First-principles data

[r2SCAN] Ga2Y3Ca (space group Pmc21, #26): calcium electric field gradient (V_zz) = 0.40 ×10²¹ V/m², Ca-site field-gradient asymmetry parameter = 0.67, Ca quadrupolar coupling constant C_Q (absolute value) = 0.398 MHz, maximum calcium nuclear quadrupole resonance (NQR) frequency = 0.081 MHz
[r2SCAN] GaNi3La (space group Imma, #74): interband imaginary permittivity ε″ at 0.5 eV = 87, interband imaginary permittivity ε″ at 0.75 eV = 56, interband imaginary permittivity ε″ at 1 eV = 43, interband imaginary permittivity ε″ at 1.25 eV = 39, interband imaginary permittivity ε″ at 1.5 eV = 33, interband imaginary permittivity ε″ at 2 eV = 19
[r2SCAN+rVV10] MnBi3K3Se8 (space group R-3m, #166): Bi quadrupolar coupling constant C_Q (absolute value) = 48.5 MHz, maximum bismuth nuclear quadrupole resonance (NQR) frequency = 8.05 MHz, manganese electric field gradient (V_zz) = 0.33 ×10²¹ V/m², Mn-site field-gradient asymmetry parameter = 0.08, Mn quadrupolar coupling constant C_Q (absolute value) = 2.61 MHz, maximum manganese nuclear quadrupole resonance (NQR) frequency = 0.783 MHz
[r2SCAN] Au3KSi2 (space group C2/m, #12): ΔE_f = -0.26 eV per atom
[r2SCAN] Li2Al2Si3O10·2H2O (space group Fdd2, #43): lithium electric field gradient (V_zz) = 0.095 ×10²¹ V/m², Li-site field-gradient asymmetry parameter = 0.83, Li quadrupolar coupling constant C_Q (absolute value) = 0.092 MHz, maximum lithium nuclear quadrupole resonance (NQR) frequency = 0.051 MHz, aluminum electric field gradient (V_zz) = -0.73 ×10²¹ V/m², Al-site field-gradient asymmetry parameter = 0.76
[r2SCAN] Y6CO2N2 (space group C2/m): elastic constant C44 = 97.7 GPa, elastic constant C55 = 86.4 GPa, elastic constant C66 = 93.5 GPa, elastic constant C15 = 6.9 GPa, elastic constant C25 = 0.0 GPa, elastic constant C35 = 1.6 GPa
[r2SCAN+U] Li2V3Si3O10 (space group C2/c): magnetization M = 0.17 Bohr magnetons per atom
[r2SCAN] In6Al7 (space group R-3m): Al–Al nearest-neighbor distance = 2.79 Å, closest In–Al contact distance = 3.03 Å
[r2SCAN+rVV10] Y2(CO3)2(C2O4)·2H2O (space group Cmcm, #63): energy above the hull (EAH) = 4 meV per atom, cohesive energy = 5.72 eV per atom, volumetric mass density = 2.54 g/cm^3
[r2SCAN+rVV10 shifted to the HSE06 gap] K3NdDy2Se6 (space group C2/m): refractive index along c* at a wavelength of 589 nm = 2.31, b-axis refractive index at 589 nm = 2.49, index of refraction for a-polarized light (589 nm) = 2.49
[r2SCAN] Sc5Y (space group P-62m, #189): magnetization M = 0.68 Bohr magnetons per atom
[r2SCAN] W5Ta4Ti (space group P4/mmm, #123): Fermi-level density of states = 0.94 per eV per atom